First-principles data

Compound; Symmetry; System; Functional; Remark; Result
clean copper (111) versus OH-terminated amorphous SiO₂ (4.1 OH/nm²); -; initial uptake of bis(cyclopentadienyl)cobalt with no inhibitor, precursor partial pressure 10 Pa; transition-state theory on rev-vdW-DF2//r2SCAN+rVV10 (no better than guessing on published processes); "this method missed its lab check on sticking probabilities; first steps on ideal surfaces, not a film's selectivity; one patch of a glass that a learned potential made; the slab has a lower form; this approach missed its lab check on selectivity; uptake on Cu(111) may be too high"; "log10 of the uptake selectivity for Cu(111) over SiO₂ (ratio of rates) at 150 °C 6.7; log10 of the uptake selectivity for Cu(111) over SiO₂ (ratio of rates) at 250 °C 4.2; log10 of the uptake selectivity for Cu(111) over SiO₂ (ratio of rates) at 350 °C 2.6"
polar o-phase (Pca21) Hf₀.₂₅Zr₀.₇₅O₂ containing uncompensated O vacancies at a site concentration of 3.12%; -; fully relaxed, one Zr₂₄Hf₈O₆₂ special quasirandom structure (SQS), single-domain, x_1 along the long axis and x_3 along P, with P referenced to fluorite; r2SCAN+rVV10; not checked against measurements; "C11 377 GPa; C22 378 GPa; C33 345 GPa; C23 120 GPa; C13 110 GPa; C12 151 GPa"
low quartz (O₂Si); -; nearest-neighbor F_O–v_O pair, global-minimum configuration found for each charge state; DD-r2SCAN; not checked against measurements; "P_min (q = -1, EF at VBM), lowest principal value of the elastic dipole tensor Pij (P > 0 for expansion) -10.4 eV; intermediate principal double-force moment of the defect (elastic dipole, positive = expansive), charge -1, Fermi level at the top of the valence band -2.8 eV; maximum eigenvalue of the elastic dipole tensor Pij for q = -1 and EF = E_VBM (positive = expansive) 4.0 eV"
the gas-phase dissociative ionization e⁻ + Hhfac → hfac + H⁺ + 2 e⁻; -; parent molecule: hexafluoroacetylacetone (enol), hfac: the neutral radical of the hexafluoroacetylacetonato ligand; r2SCAN-D4//ωB97X-D3(BJ); -; thermodynamic energy threshold E_thr at 0 K 17.71 eV
gas-phase dissociative electron attachment e⁻ + TiCpBr → TiBr + Cp⁻; -; -; B2GP-PLYP-D3(BJ)//ωB97X-D3(BJ); not checked against measurements; thermodynamic energy threshold E_thr at 0 K 2.90 eV
gaseous PH⁺; -; doublet, cation of: phosphorus monohydride; ωB97X-D3(BJ); -; P-H internuclear distance 1.428 Å
2H-MoS2; P63/mmc; Ni on Mo's site; DD-RSH-CAM; -; "shortest Ni–S bond length, q = -4 2.34 Å; magnitude of the Ni displacement from its lattice site for defect charge -4 0.31 Å"
amorphous indium gallium zinc oxide with an atomic ratio of In:Ga:Zn = 1:3:2; -; O atom (neighbours Ga at 1.80 Å (which has 4 O), Zn at 1.96 Å (4 O), Zn at 2.00 Å (4 O)), defect-free, melt-quenched sample 4, broadened by 1 eV, energy scale aligned to the experimental peak of ZnO; r2SCAN with half a core hole; "such values missed their lab check; a learned potential made the glass"; "O K-edge XANES onset energy at σ = 0.25 Mb 532.11 eV; center of gravity of the O K-edge absorption from 528 to 548 eV 538.92 eV; energy of the 1st of 2 peaks in the oxygen K-edge X-ray absorption spectrum 536.5 eV; E_peak (O K-edge XAS, 2nd of 2 peaks) 541.8 eV"
reaction of NbBr₅ with HCl to form NbBr₄Cl and HBr in the gas phase; -; -; ωB97M-V//ωB97X-D3(BJ); -; "Eckart tunnelling correction κ for the highest-energy TS at 100 °C 1.3; Eckart tunnelling correction κ for the highest-energy TS at 200 °C 1.2; Eckart tunnelling correction κ for the highest-energy TS at 300 °C 1.1; Eckart tunnelling correction κ for the highest-energy TS at 400 °C 1.1"
aqueous equilibrium [Zn(H2O)6]²⁺ + C10H12N2O8⁴⁻ ⇌ [Zn(C10H12N2O8)]²⁻ + 6 H2O; -; ligand, in any protonation state: ethylenediaminetetraacetate; LC-ωPBE-D3(BJ)/SMD//B3LYP-D4 with no outer waters; "the same calculation in ωB97M-V/SMD missed its lab check; the method's mean absolute error on like measurements is 8.8 log units"; log10 of the stability constant at 25 °C 49.4
clean TiN(100); -; reaction MoO2Br2 → MoO2Br* + Br*, surface cell area 1.16 nm², p = 10 Pa; transition-state theory on r2SCAN+rVV10; this method missed its lab check on sticking probabilities; "Arrhenius activation energy referenced to the adsorbed state at 250 °C 0.67 eV; log10 A (s⁻¹), reaction from the adsorbed state, 250 °C 12.6; log10[k(250 °C)/s⁻¹] for the adsorbed precursor state reacting 6.1; log10(k_rev/s⁻¹) at 250 °C 10.8; log10 of the forward turnover frequency in s⁻¹ at 250 °C, neglecting the reverse reaction 4.1"
gas-phase reaction WO2F2 + NH3 → WO2F(NH2) + HF; -; -; transition-state theory on CCSD(T)//PBE0-D3(BJ); "not checked against measurements; the barrier from the reactants' complex may be much higher"; "lg(k′/s⁻¹) at 200 °C and 100 Pa coreactant partial pressure, pseudo-first-order -1.1; lg(k′/s⁻¹) at 300 °C and 100 Pa coreactant partial pressure, pseudo-first-order -0.5; lg(k′/s⁻¹) at 400 °C and 100 Pa coreactant partial pressure, pseudo-first-order 0.0"
aqueous-phase reaction Si(GeH₃)₂(OH)-SiH₃ + HF₂⁻ (Si–Si cleavage, SiGe cluster model); -; associative attack at 1 molar etchant, with 3 more water molecules included explicitly; PBE0-D3(BJ)/SMD//B3LYP-D4; "this method missed its lab check; the vibrations don't confirm a saddle"; relative Gibbs energy of the third transition state (hydrogen transfer, 25 °C, separated reactants = 0) 74.0 kJ mol⁻¹
a single Ta adatom on bare TaC(100); -; -; r2SCAN+rVV10; this method missed its lab check on barriers; Ed (hopping, easiest direction) 0.305 eV
gaseous AlMe2(O2CH); -; -; PBE0-D3(BJ); -; "magnitude of the dipole moment 1.04 D; HOMO eigenvalue -7.69 eV; calculated frontier orbital energy gap 6.88 eV; zero-point vibrational correction 251.9 kJ mol⁻¹; standard-state entropy at 298 K 370 J/(mol K); harmonic vibrational frequency of the most intense IR band 736 cm-1"
W5Si3; I4/mcm; -; r2SCAN + spin-orbit coupling + Boltzmann transport; "the same calculation in r2SCAN missed its lab check; the mean free path is too short for Boltzmann transport to be reliable"; "electron-phonon resistivity at 373 K along [100] 72.2 μΩ·cm; ρph along the c axis at 373 K 99.0 μΩ·cm; average electrical resistivity over crystal directions at 373 K, phonon scattering only 79.4 μΩ·cm"
amorphous TiO₂ surface bearing 4.1 OH groups per nm²; -; "bis(ethylcyclopentadienyl)ruthenium adsorbed on a full inhibitor layer of ethanol (bound by EtOH + OH* → C2H5O* + H2O; 4.1 per nm²), less one molecule per cell,, surface cell area 1.46 nm²"; rev-vdW-DF2//r2SCAN+rVV10; "not checked against measurements; one patch of a glass that a learned potential made"; molecular adsorption energy (negative if bound) -0.68 eV
germanium–hydrogen bond cleavage by HF in aqueous media for germanium modeled as a GeH(GeH₃)₂–H cluster; -; direct reaction in 1 M etchant without forming an adduct, 6 extra explicit solvent waters; ωB97M-V/SMD//B3LYP-D4; "this method missed its lab check; ωB97M-V's barriers for Ge and SiGe are far above those from measured etch rates"; "gas-phase electronic term ΔE‡_gas of the Gibbs energy of activation at 25 °C 99.7 kJ mol⁻¹; contribution of implicit solvation to the free energy of activation at 25 °C -16.6 kJ mol⁻¹; contribution of the zero-point energy change to the free energy of activation at 25 °C -1.0 kJ mol⁻¹; thermal enthalpy part of the Gibbs energy barrier at 25 °C 1.5 kJ mol⁻¹; entropy term (-TΔS) of the free energy barrier at 25 °C 53.3 kJ mol⁻¹"
substitutional Re on the Ti site in freestanding TiS₃ monolayer; -; -; dielectric-dependent range-separated hybrid r2SCAN; "depends on the cell's size; such values missed their lab check"; "(0/1-) thermodynamic transition level above the valence band edge 1.59 eV; (0/1-) thermodynamic transition level below the conduction band edge -0.08 eV; vacuum-referenced (0/-1) charge transition level -4.44 eV"
interstitial H at the coincidence interface of Si-terminated CoSi2(111) with β-Si3N4(0001); -; lowest-energy interstitial site, 1 solute per 0.49 nm², 4:1 surface-cell coincidence, twist 0°, Si₃N₄ strain -1.2% and -1.2%; r2SCAN; "not checked against measurements; an idealized interface, with no sites tried inside the Si3N4"; segregation energy from the CoSi₂ lattice interior, interstitial reference site (negative = stable segregation) -1.54 eV
pair of neutral C and Lu atoms in vacuum; -; lowest state found, referenced to the free atoms; scalar-relativistic CCSD(T); not checked against measurements; "interatomic potential energy U(r) at r = 1.4 Å 3.293 eV; interatomic potential energy U(r) at r = 1.5 Å 0.783 eV; interatomic potential energy U(r) at r = 1.6 Å -0.828 eV"
one Zn atom filling a single Ni vacancy 4.2 Å beneath the Al/Ni-terminated (110) facet of NiAl; -; -; BEEF-vdW on rescaled rev-vdW-DF2 geometries; the same calculation in rev-vdW-DF2 missed its lab check on pure metals; formation energy of substitutional Zn on the Ni site, referenced to solid Zn and ferromagnetic solid Ni 1.55 eV
gaseous AlCl(OSiMe3)⁺; -; singlet, rearranged, cation of: chloro(trimethylsiloxo)aluminium; ωB97X-D3(BJ); -; zero-point vibrational energy 3.209 eV
dissociation of adsorbed SiCl₃I into SiCl₃* and I* on Si-terminated Mo₃Si(110); -; -; optB88-vdW//rev-vdW-DF2; "the same calculation in rev-vdW-DF2 missed its lab check; an adsorbed state has a lower form, perhaps behind a barrier; DFT didn't follow the whole path"; activation energy from the adsorbed reactant 0.12 eV